HISS run on Sb3AsS6 [Pmc21], sheet, 1 layer (remark: doubtful) finished: conduction band minimum below the vacuum level = 4.47 eV
B3LYP run on Ra₂AsI [R-3m] finished: calculated widest DOS gap near the Fermi level E_F = 2.240 eV, calculated energy gap between occupied and unoccupied states = 2.240 eV
HLE17 run on GeIn₂Te₄ [C2/m] finished: density of states within about 0.4 eV of the Fermi energy = 0.257 states/eV per atom
DFT (PBEsol) run on CsRbNb₂N₄ [F-43m] finished: enthalpy of formation = -0.87 eV/atom
rVV10 run on tellurium disulfide [C2] (remark: doubtful: the cell and its end members may not have kept one structure) finished: enthalpy of mixing ΔH_mix with respect to pure P3221 sulfur and P3221 tellurium = 12.82 meV atom⁻¹
DFT (PBEsol) run on MnRuIrGe [F-43m] finished: atomic volume = 13.4 A^3/atom
hybrid DFT (HSE06) run on Ge₆SSe₂Te₃ [P1], neutral V(Te) defect (site 1 of 3), relative to the pure elements, supercell of 24 atoms (remark: doubtful: it includes the strain energy of another functional's geometry) finished: E_form = 2.15 eV
DFT (PBEsol) run on Ta₂W [C2/m], Mo(W) defect, substituted fraction x = 1/12 finished: substitutional energy = -0.15 eV
DFT (PBEsol) run on Pd3Zn2O8 [C2/m], (100) surface, 9.4 Å film finished: surface energy = 0.32 J m-2
DFT (LDA) run on InBiO₄ (010) surface [Cmmm], t_film = 10.6 Å (remark: doubtful: it includes the strain energy of another functional's geometry) finished: surface energy = 0.83 J m-2
DFT (r2SCAN) run on Ru₂PtNi (11-20) surface [R3m], t_film = 5.3 Å finished: work function = 4.77 eV
N12 run on Ti₆Ta₂Mo (0001) surface [P-3], t_film = 8.4 Å finished: work function = 3.05 eV